## Cu (Fm-3m), adsorbed B* on the (111) facet, vicinal face: (557) (unreconstructed), step type: A (close-packed, square microfacet), terrace width: 12.4 Å, step length per B: 7.6 Å, site: mid-terrace, coordination: 4 terrace Cu
r2SCAN+rVV10 on rescaled PBEsol geometries results
remark: not checked against measurements
energy relative to its best terrace site: 0.01 eV